{"formula": "CoCuSn2", "sg": "P-6m2", "case": "(11-20) surface, 8.0 Å film", "xc": "HSE06", "remark": "doubtful", "WF [eV]": 4.59}
{"formula": "HfTaC2", "sg": "P4/nmm", "xc": "LDA", "average DOS within approximately ±0.2 eV of the Fermi level [states/eV per atom]": 0.270}
{"formula": "rock salt ScN", "case": "Ru-for-Sc substitution (Ru_Sc), sublattice concentration 1/16", "xc": "r2SCAN", "unit-cell edge length a [Å]": 4.474, "average bond length at the dopant site (6 nearest neighbors) [Å]": 2.227, "change in cell volume per atom [%]": -1.592}
{"formula": "Ti8SnGeN4O2", "sg": "Imm2", "xc": "r2SCAN", "average DOS within approximately ±0.4 eV of the Fermi level [states/eV per atom]": 0.501, "E_mix (ref. Ti4SnN2O and Ti4GeN2O, both P-6m2) [meV per atom]": 4.271}
{"formula": "TaNb5V2C4", "sg": "Pm", "case": "neutral V vacancy (site 1 of 2), 24-atom cell, from the pure elements", "xc": "r2SCAN", "defect formation energy [eV]": 4.50}
{"formula": "ZrIn3", "case": "(100) film, about 11 Å thick, with Al for the outermost In", "xc": "HSE06", "calculated E_gap [eV]": 0.00}
{"formula": "HP-clinoenstatite MgSiO3", "case": "Bi-for-Si substitution (Bi_Si), sublattice concentration 1/8", "xc": "r2SCAN", "substitution energy E_sub [eV]": 8.01}
{"formula": "Rh2Ga2Ge", "sg": "P-3m1", "case": "(10-10) surface, 3.6 Å film", "xc": "PBEsol", "specific surface energy [J/m^2]": 1.71}
{"formula": "Ba4Nb3O10", "sg": "I4/mmm", "case": "neutral O vacancy defect (Vac_O) (site 2 of 4), supercell size: 34 atoms, reference: pure elements", "xc": "PBEsol", "defect formation energy [eV]": 6.45}
{"formula": "MoMnFeGa", "sg": "F-43m", "xc": "HISS", "remark": "doubtful", "calculated E_gap [eV]": 0.39}
{"formula": "ScPt2Si2", "sg": "P4/nmm", "case": "Ta-for-Sc substitution (Ta_Sc), sublattice concentration 1/8", "xc": "PBEsol", "substitution energy E_sub [eV]": 2.12}
{"formula": "NaO", "sg": "Immm", "case": "(100) surface, 12.5 Å film", "xc": "PBEsol", "specific surface energy [J/m^2]": 0.64}
{"formula": "Li2BaSrBi2(11-20)", "sg": "P-3m1", "case": "film thickness 7.4 Å", "xc": "HSE06", "specific surface energy [J/m^2]": 0.62}
{"formula": "SrLaGa2", "sg": "P-1", "case": "neutral Ga antisite on the La site (Ga_La), supercell size: 32 atoms, reference: pure elements", "xc": "vdW-DF-cx", "remark": "doubtful: it includes the strain energy of another functional's geometry", "defect formation energy [eV]": 1.46}
{"formula": "CaBi2O4(010)", "sg": "C2/m", "case": "film thickness 8.8 Å", "xc": "r2SCAN", "electron affinity χ [eV]": 2.57}
{"formula": "Ge", "sg": "I4/mmm", "xc": "HSE06", "calculated E_gap [eV]": 0.00}
{"formula": "Rb2ThAg2Se4", "sg": "C2/m", "case": "neutral Ag vacancy defect (Vac_Ag), supercell size: 27 atoms, reference: pure elements", "xc": "PBEsol", "defect formation energy [eV]": 1.07}
{"formula": "Nb8V2Mo", "sg": "C2/m", "case": "(110) surface, 8.7 Å film", "xc": "HSE03", "average DOS within approximately ±0.2 eV of the Fermi level [states/eV per atom]": 1.001}
{"formula": "In7GaTe3Se5", "sg": "P3m1", "case": "neutral Te antisite on the In site (Te_In) (site 2 of 7), supercell size: 48 atoms, reference: pure elements", "xc": "r2SCAN+rVV10", "remark": "doubtful: it includes the strain energy of another functional's geometry", "defect formation energy [eV]": 2.15}
{"formula": "PdPt3Ge2", "sg": "Pmc21", "xc": "MACE-MPA-0 (machine-learned potential)", "remark": "doubtful: it relaxed to a cell whose proportions differ from the given one's by over 8%", "lowest zone-center optical phonon frequency (negative if imaginary) [cm^-1]": 40.45}
{"formula": "Sn4S7Te", "sg": "Pm", "xc": "OFR2", "average DOS within approximately ±0.4 eV of the Fermi level [states/eV per atom]": 0.098}
{"formula": "Ag3Al(100)", "sg": "C2/m", "case": "film thickness 4.0 Å", "xc": "r2SCAN+SOC", "remark": "doubtful", "WF [eV]": 4.26}
{"formula": "CaCu2As2(11-20)", "sg": "P-3m1", "case": "film thickness 8.0 Å", "xc": "LDA", "average DOS within approximately ±0.2 eV of the Fermi level [states/eV per atom]": 0.609}
{"formula": "Co2Pt6Ni(010)", "sg": "Fmmm", "case": "film thickness 16.8 Å", "xc": "PBEsol", "average DOS within approximately ±0.2 eV of the Fermi level [states/eV per atom]": 1.023, "spin polarisation in the vicinity of the Fermi level [%]": -43.58, "highest spin magnetic moment among all atomic sites [Bohr magnetons]": 2.060}